DFT results

| formula | method | remark | adsorption energy of the atom from vacuum, after it has incorporated into or reconstructed the surface [eV] |
|---|---|---|---|
| a single Hf adatom at a B step (with a triangular microfacet) of Ti(0001) | PBEsol | the same calculation in r2SCAN+rVV10 missed its lab check on metal adatoms; one such structure, met by chance | -6.985 |
| Ti/Pd(111) (single adatom, B step, triangular microfacet) | PBEsol | the same calculation in r2SCAN+rVV10 missed its lab check on metal adatoms; the program warned about an electronic state; one such structure, met by chance | -8.196 |
| individual Pt adatom on a bare (-111)-oriented monoclinic HfO2 substrate | r2SCAN+rVV10 | this method missed its lab check on metal adatoms; one such structure, met by chance | -3.946 |